optB88-vdW predicts that Rb2CdSn in Cmcm has an E_f of -0.33 eV atom⁻¹.

GGA-PBEsol gives Cs2AgAuBr5Cl in Fmm2 an E_f of -1.07 eV atom⁻¹.

SCAN+rVV10 gives Cd₃HgZn₂Te₆ in P3m1, #156 (remark: doubtful: it includes the strain energy of another functional's geometry) an E_f of -0.37 eV atom⁻¹.

SOGGA predicts that FeNb₂S₆ in C2/m, #12 (remark: doubtful: it includes the strain energy of another functional's geometry) has an E_f of -0.84 eV atom⁻¹.